| formula | space group | system | theory | remark | specific surface energy [J/m^2] |
|---|---|---|---|---|---|
| LaCu2GaSn | No. 129 | (1 0 0)-oriented surface, 10.9 Å film | SevenNet-0 (machine-learned potential) | doubtful: the cells may differ in a second way, such as a distortion that only some of them made, so their differences needn't come from the stated change | 0.86 |
| orthorhombic Ti3Sn | - | (1 1 0)-oriented surface, 10.0 Å film | DFT-r2SCAN | - | 1.63 |
| NaAuSe2 | No. 14 | (0 1 0)-oriented surface, 8.4 Å film | PET-OMAD-S (machine-learned potential) | - | 0.54 |
| Mo3Ru2Ni | No. 187 | (11-20)-oriented surface, 5.4 Å film | r2SCAN+rVV10 | - | 3.03 |
| YScAg4 | No. 65 | (1 0 0)-oriented surface, 5.1 Å film | DFT-PBEsol | - | 1.12 |
| HfAuCuIn | No. 216 | (1 1 0)-oriented surface, 6.9 Å film | DFT-r2SCAN | - | 1.33 |
| ScTiNi | P-62m | (10-10) surface, 3.6 Å film | SevenNet-0 (machine-learned potential) | - | 1.67 |
| Ba2CaFeO6 | Fm-3m | (110) surface, 8.7 Å film | DFT-r2SCAN | doubtful: it includes the strain energy of another functional's geometry | 1.20 |